| compound | symmetry | system | measured | theory | result |
|---|---|---|---|---|---|
| PtPbSeTe | Pmn21 | - | - | optB88-vdW | cell volume per atom 27.4 Å³ per atom |
| CaKI2Br | #1 | +3% equibiaxial strain in (001), other strain components zero | - | r2SCAN | nearest-neighbor distance averaged over all atoms 3.120 Å; shortest Ca–neighbor distance in the first coordination shell 2.953 Å; longest Ca–neighbour distance in the first coordination sphere 3.243 Å |
| SrMg3Ag2 | P6/mmm | - | - | PET-OMat-S (machine-learned potential) | c44 21.81 GPa; νH 0.304; aggregate compressional wave velocity VP 3.853 km/s; polycrystalline shear wave velocity 2.046 km/s; Debye temperature from elastic constants 233.8 K |
| CdCa2O3 | #164 | - | - | LDA (VWN) | theoretical energy band gap 2.31 eV |
| Ga2Fe2Rh3Co | #69 | - | - | MACE-MPA-0 (machine-learned potential) | cell volume per atom 13.5 Å³ per atom |
| AlCdMnAgO4 | #82 | - | - | PBEsol+DMFT | highest long-lived on-site d-electron moment in the paramagnetic (PM) phase 4.811 μB; largest equal-time local magnetic moment of any d shell 4.830 μB |
| LaSc | #129 | - | - | PBEsol | cell volume per atom 28.6 Å³ per atom |
| CsMgRbF4 | #107 | - | - | PBEsol | Debye temperature from elastic constants 260.0 K |
| Na2KSb | #225 | - | band gap = 1.0 eV (cubic, p-type photocathode) | HSE06 | theoretical minimum direct energy gap 1.392 eV |
| InCu2AgS4 | #121 | - | - | HSE12s | electronic DOS in a window of about ±0.2 eV centered on the Fermi energy 0.582 states/eV per atom |
| Ru2SiP | #123 | - | - | PET-MAD-S 1.6 (machine-learned potential) | lowest Γ-point phonon frequency excluding acoustic modes (imaginary reported as negative) 123.6 cm^-1 |
| CaLaPd2Sb2 | P-3m1 | - | - | PBEsol+U | electronic DOS in a window of about ±0.2 eV centered on the Fermi energy 0.528 states/eV per atom |